First-principles data

Within HSE06 hybrid DFT, LiSi2N3 (Cmc21) is found to have a theoretical least direct gap of 6.99 eV, a density of 3.01 g/cm³ and an energy above competing phases of -106 meV/atom.

alpha-Ba<sub>2</sub>ZrF<sub>8</sub> was studied in HSE06 hybrid DFT, where its theoretical least direct gap equals 8.47 eV and its theoretical band gap with spin-orbit coupling equals 8.45 eV.

Within HSE06 hybrid DFT, Al2GeTe (I-42d) is found to have a theoretical least direct gap of 1.61 eV.

Within HSE06 hybrid DFT, copper vanadium selenide (I-42m, no. 121) is found to have a theoretical least direct gap of 0.99 eV and a theoretical band gap with spin-orbit coupling of 0.56 eV.

Within HSE06 hybrid DFT, LaZn<sub>2</sub>PN<sub>4</sub> (I-42m, no. 121) is found to have a theoretical least direct gap of 3.77 eV, a theoretical band gap with spin-orbit coupling of 3.22 eV, a density of 6.22 g/cm³ and an energy above competing phases of -63 meV/atom.

Within HSE06 hybrid DFT, BYF (C2/m, no. 12) is found to have a theoretical least direct gap of 9.58 eV.

chalcopyrite silver aluminum telluride was studied in HSE06 hybrid DFT, where its theoretical least direct gap equals 2.09 eV, its theoretical band gap with spin-orbit coupling equals 1.89 eV, its density equals 5.26 g/cm³ and its energy above competing phases equals -68 meV/atom. As measured, it has a band gap of 2.27 eV (chalcopyrite, 300 K) and a band gap of 2.27 eV (chalcopyrite, direct).

Within HSE06 hybrid DFT, the lithium nickel tin oxide Li<sub>5</sub>Ni<sub>5</sub>Sn<sub>2</sub>O<sub>12</sub> (C2, no. 5) is found to have a theoretical least direct gap of 2.36 eV, a density of 5.65 g/cm³ and an energy above competing phases of 16 meV/atom.

rhombohedral samarium oxyfluoride was studied in HSE06 hybrid DFT (remark: 4f levels left out), where its theoretical least direct gap equals 6.24 eV.

NbGe<sub>38</sub>Sb<sub>7</sub>I<sub>8</sub> (R3, no. 146) was studied in HSEsol, where its theoretical least direct gap equals 1.23 eV, its theoretical band gap with spin-orbit coupling equals 1.10 eV, its density equals 6.19 g/cm³ and its energy above competing phases equals 78 meV/atom.

Within HSE06 hybrid DFT, Ga<sub>7</sub>Ru(BF<sub>4</sub>)<sub>8</sub> (P1, no. 1) is found to have a theoretical least direct gap of 3.07 eV.

corundum-type gallium oxide was studied in HSE06 hybrid DFT, where its theoretical least direct gap equals 4.89 eV and its density equals 6.47 g/cm³. Experiment gives it a smallest direct gap of 5.3 eV (α (corundum)) and a density of 6.44 g/cm³ (alpha).

ordered Mg<sub>0.2</sub>Cd<sub>0.8</sub>Te (I-4, no. 82) was studied in HSE06 hybrid DFT, where its theoretical least direct gap equals 1.93 eV and its theoretical band gap with spin-orbit coupling equals 1.63 eV.

KAsSe2 (Cc) was studied in HSE06 hybrid DFT, where its theoretical least direct gap equals 2.42 eV and its theoretical band gap with spin-orbit coupling equals 2.28 eV.

Within HSE06 hybrid DFT, the potassium copper sulfide K<sub>3</sub>CuS<sub>2</sub> (R-3c, no. 167) is found to have a theoretical least direct gap of 3.36 eV, a density of 2.19 g/cm³ and an energy above competing phases of -21 meV/atom.

Within HSE06 hybrid DFT, hexagonal InGaO<sub>3</sub> (P6<sub>3</sub>/mmc, no. 194) is found to have a theoretical least direct gap of 3.49 eV and a theoretical band gap with spin-orbit coupling of 3.26 eV. Experimentally, InGaO3 (β-Ga2O3 type, C2/m) has a band gap of 3.3 eV (approximate).

MgHgTe2 (I-42d) was studied in HSE06 hybrid DFT, where its theoretical least direct gap equals 1.63 eV and its theoretical band gap with spin-orbit coupling equals 1.35 eV.

Within HSE06 hybrid DFT, BaZrTeO<sub>6</sub> (P-31c, no. 163) is found to have a theoretical least direct gap of 4.62 eV and a theoretical band gap with spin-orbit coupling of 4.61 eV.

CoAs2O6 (P-31m) was studied in r2SCANh, where its theoretical least direct gap equals 3.50 eV, its theoretical band gap with spin-orbit coupling equals 3.47 eV, its density equals 5.75 g/cm³ and its energy above competing phases equals -56 meV/atom.

Within HSE06 hybrid DFT, manganese orthosilicate (Pnma, no. 62) is found to have a theoretical least direct gap of 3.80 eV.

Within HSE06 hybrid DFT, GeSi<sub>3</sub>O<sub>5</sub> (Cmc2<sub>1</sub>, no. 36) is found to have a theoretical least direct gap of 3.15 eV, a theoretical band gap with spin-orbit coupling of 3.06 eV, a density of 2.21 g/cm³ and an energy above competing phases of 1047 meV/atom.

the rubidium tin oxide Rb<sub>4</sub>SnO<sub>4</sub> (P-1, no. 2) was studied in HSE06 hybrid DFT, where its theoretical least direct gap equals 3.83 eV, its theoretical band gap with spin-orbit coupling equals 3.76 eV, its density equals 4.22 g/cm³ and its energy above competing phases equals -86 meV/atom.

CsYGeS4 (P21) was studied in HSE06 hybrid DFT, where its theoretical least direct gap equals 3.62 eV and its theoretical band gap with spin-orbit coupling equals 3.57 eV.

Within HSE06 hybrid DFT, Bi<sub>3</sub>SiS<sub>6</sub> (P-1, no. 2) is found to have a theoretical least direct gap of 1.54 eV.